At the hybrid DFT (HSE06) level, double perovskite Ba2CdWO6 shows a computed electronic band gap of 4.63 eV.
At the GW (G0W0 from HSE06) level, hexagonal BaCaNH [P63mc, no. 186] shows a computed electronic band gap of 2.78 eV.
At the DFT (PBEsol) level, tetragonal FeCo4Ga3 [P4/mmm, no. 123] shows a computed electronic band gap of 0.00 eV.
According to DFT (r2SCAN), tetragonal Mn3CoNi4 [P4/mmm, no. 123] has a computed electronic band gap of 0.00 eV.
At the TPSSh level, orthorhombic Sc2MnTeO8 [Cmmm, no. 65] (spins alternating (001) planes) shows a computed electronic band gap of 2.16 eV.
According to vdW-DF-cx, tetragonal BaSr4Y4 [I4/mmm, no. 139] has a computed electronic band gap of 0.00 eV.
At the hybrid DFT (HSE06) level, Fe9Al8In4 [P1] (+2.25% biaxial strain in the (100) plane) shows a computed electronic band gap of 0.00 eV.
According to hybrid DFT (HSE06), orthorhombic Ga3Al2P4Sb [Imm2, no. 44] (+1.5% biaxial strain in the (001) plane) has a computed electronic band gap of 1.53 eV.
According to LAK, orthorhombic K2MnS2 [Ibam, no. 72] (+1.5% uniaxial strain along [100], other dimensions held) has a computed electronic band gap of 2.21 eV.
According to PBE0-1/3, orthorhombic CdHgZn2S4 [Ama2, no. 40] has a computed electronic band gap of 3.31 eV.
According to r²SCAN+rVV10, trigonal HfZr2C2 [P3m1, no. 156] has a computed electronic band gap of 0.00 eV.
At the rev-vdW-DF2 level, monoclinic RuO4 [C2/c, no. 15] (at 1.5 GPa) shows a computed electronic band gap of 2.22 eV.
At the DFT (PBEsol) level, HfZr3Mo2Si4 [Immm] shows a computed electronic band gap of 0.00 eV.
At the hybrid DFT (HSE06) level, monoclinic PdSi [C2/m, no. 12] shows a computed electronic band gap of 0.00 eV. Experimentally, PdSi (B31, Pnma) has a band gap of 0 eV (a metal, no gap).
According to PBEsol+D3(BJ), tetragonal CaIn2S4 [I422, no. 97] has a computed electronic band gap of 1.94 eV. In experiments on CaIn2S4 (Fd-3m), the band gap is 1.98 eV.
According to hybrid DFT (HSE06), HfCuIr2Co2Al2 [P-4m2] (+3% biaxial strain in the (001) plane) has a computed electronic band gap of 0.00 eV.
At the hybrid DFT (HSE06) level, tetragonal MnRu4Si3 [I4/mmm, no. 139] shows a computed electronic band gap of 0.00 eV.
At the HISS+SOC level, orthorhombic RuIrNi4Si6 [Pmm2, no. 25] shows a computed electronic band gap of 0.00 eV.
At the DD-PBE0 level, triclinic C10H18Br2N4S2Sn [P-1, no. 2] (at 0.5 GPa) shows a computed electronic band gap of 5.63 eV.
At the r²SCAN+rVV10 level, monoclinic Ta5Cr2 [C2/m, no. 12] (on the lattice of Ta5Mo2) shows a computed electronic band gap of 0.00 eV.
According to PBEsol+DMFT, L12 Fe3Ga [Pm-3m, no. 221] (+1.5% uniaxial strain along [111], other dimensions held) has a computed electronic band gap of 0.00 eV.
At the hybrid DFT (HSE06) level, Sn7S5SeTe [R3m] shows a computed electronic band gap of 0.36 eV.
According to hybrid DFT (HSE06), hexagonal PdSe [P63/mmc, no. 194] has a computed electronic band gap of 0.00 eV. When PdSe (B34, P42/m) is measured, the band gap is 0.2 eV (polycrystal, thermal gap, n-type).
According to SCAN0, Mg2AgAlS4 [Aem2] has a computed electronic band gap of 3.75 eV.